Computed values

| Compound | Space group | Theory | Spread in the absorption edge across light polarizations [eV] | Independent-particle electronic dielectric constant |
|---|---|---|---|---|
| BeGeP₂ | I-42d, No. 122 | r2SCAN with independent particles and HSE06's gap | 0.01 | 9.26 |